Computed values

YSc2Cu (Cmcm) / r²SCAN / DOS within ~0.2 eV of E_F 0.942 states/eV per atom